Simulation summary

- antipolar o-ZrO$_{2}$ (Pbca) with 6.25% of cation sites occupied by Lu and 6.25% by Nb, zero stress, one Zr$_{28}$Lu$_{2}$Nb$_{2}$O$_{64}$ special quasirandom structure (SQS): HSE06 on r²SCAN+rVV10 geometries (remark: not checked against measurements) HOMO offset relative to the polar orthorhombic Pca2_1 phase, with levels aligned at the anions -0.13 eV, ΔE$_{C}$ relative to the polar Pca21 phase (aligned at the anions) -0.10 eV
- H-loss step COH* → CO* + H* on the ScSi(010) slab (Sc/Si-terminated, bulk cell edges c < a < b): harmonic transition-state theory on optB88-vdW//rev-vdW-DF2 (remark: the same calculation in rev-vdW-DF2 missed its lab check on barriers; the program warned about an electronic state) log10 of the forward rate constant in s⁻¹ at 200 °C 8.0, log10 of the forward rate constant in s⁻¹ at 300 °C 8.8, log10 of the forward rate constant in s⁻¹ at 400 °C 9.4, log10 of the site-normalized backward rate constant in s⁻¹ at unit coverages, 300 °C -4.8
- wurtzite-structure Al$_{0.75}$Sc$_{0.25}$N with 8.33% of its cation sites occupied by Y, (0001) growth plane, +2% biaxial strain, disorder represented by a single quasi-random Al$_{32}$Sc$_{12}$Y$_{4}$N$_{48}$ supercell: r²SCAN+rVV10 volume/cation 23.86 Å3, ratio of lattice constants c/a 1.466, average internal structural parameter u 0.4067, average in-plane stress (positive = tensile, negative = compressive) 5.4 GPa
- H atom transfer from adsorbed Si$_{2}$H$_{6}$ to the Si-terminated C54-TiSi$_{2}$(111) surface, leaving SiH$_{3}$SiH$_{2}$*: RPBE//rev-vdW-DF2 (remark: the reactant is unbound in this method, so this means little) activation barrier relative to the adsorbed reactant 0.00 eV
- bare α-Al2O3(0001), surface Al atom (bonded to 3 O, and to O of the adsorbate; 0.3 Å above the adsorbate-free surface's top heavy atom) beside intact adsorbed HCOOH, coverage 0.73 per nm²: HSE06 ΔSCF on r²SCAN+rVV10 geometries (remark: at best metastable, as a reacted form is lower) Al 2p3/2 binding energy shift relative to the substrate peak 0.02 eV
- interstitial F at the coincidence interface of Si-terminated CoSi2(111) with N-terminated WC-type TaN(0001), one solute atom per 0.86 nm², matched at 7:12 surface cells, rotated by 10.9°, TaN strained by -2.2% and -2.2%: r²SCAN (remark: this method missed its lab check; an idealized interface, with no sites tried inside the TaN; a lower structure may exist; the clean interface may be only metastable; the fracture surfaces are metastable; the conductor would break within itself first) solute-induced change in the work of separation per solute atom in the Rice-Wang model, solute on the CoSi$_{2}$ side after fracture (negative = embrittling) -1.38 eV, W$_{sep}$(segregated) − W$_{sep}$(clean) per unit area, solute on the CoSi$_{2}$ fracture surface -0.26 J/m²
- intermetallic LaPd in Cmcm, No. 63, grain-boundary-free, perfectly rough surfaces (p = 0), orientationally averaged: RPBE + a Boltzmann size-effect model (remark: not checked against measurements; its bulk resistivity comes from a calculation that missed its lab check) 295 K resistivity of a square nanowire, 5 nm × 5 nm cross-section 48.9 μΩ·cm, 295 K resistivity of a square nanowire, 10 nm × 10 nm cross-section 34.5 μΩ·cm, 295 K resistivity of a square nanowire, 20 nm × 20 nm cross-section 27.4 μΩ·cm, 295 K resistivity of a square nanowire, 50 nm × 50 nm cross-section 23.5 μΩ·cm
- a-InGaZnO$_{4}$ cooled at a rate of 270 × 10¹² K/s, Zn atom (bonded to 4 O at 1.92 to 2.13 Å), defect-free quenched configuration #3: r²SCAN (remark: such values missed their lab check; a learned potential made the glass) ⁶⁷Zn C_Q 28.1 MHz, EFG asymmetry parameter η 0.86
- solid Zr(C5H5)2(CH3Se)2 (CH3Se has SMILES C[Se-]), molecular crystal, space group P41212, 4 formula units per primitive cell, hypothetical packing copied from the Hf analogue: PBE0-D4//rev-vdW-DF2 (remark: the same calculation in rev-vdW-DF2 missed its lab check on differences between like compounds) E$_{sub}$ (no ZPE or thermal corrections) 115.0 kJ mol⁻¹, molar enthalpy of sublimation at T = 298 K, taken as the electronic sublimation energy minus 2RT 110.0 kJ mol⁻¹, D4 London dispersion contribution to the sublimation energy (no vibrations) 106.4 kJ mol⁻¹
- Ta_6/α-cristobalite SiO$_{2}$(101), F coverage 4.9 per nm², minimum-energy configuration found, non-reacted with the surface: r²SCAN+rVV10 (remark: this method missed its lab check; rests on an intact structure that is metastable against reacting with the surface) −E$_{form}$ per atom of the adsorbed cluster, relative to isolated adatoms (positive = stable) 4.92 eV, energy per atom relative to the bulk metal 3.16 eV, average energy per atom needed to remove all atoms of the cluster from the surface to vacuum as free atoms 5.14 eV, ΔE of fission into supported clusters of size 4 and 2 6.81 eV, ΔE of fission into supported clusters of size 3 and 3 7.16 eV
- Al-doped anatase TiO$_{2}$ with 2 Al substituting for Ti and 1 oxygen vacancy per 8 formula units, stress-free P$\bar{1}$ cell, most stable atomic arrangement found, axes from the ideal anatase unit cell (a ≤ b): PBEsol on r²SCAN+rVV10 geometries (remark: not checked against measurements; the anatase cell is partly reconstructed; a lower form of the anatase cell exists) average Born effective charge of O along the a axis -2.50 e, average O Born charge Z* parallel to b -2.43 e, average c-axis Born charge of oxygen -2.46 e
- Mg substituting for Ni at the Σ3 (112)[1-10] symmetric tilt grain boundary in CsCl-type NiAl, substituting on the most compressed Ni site, one solute atom per 0.80 nm²: r²SCAN (remark: not checked against measurements) E$_{seg}$ relative to a substitutional site in bulk NiAl (negative if bound) 0.18 eV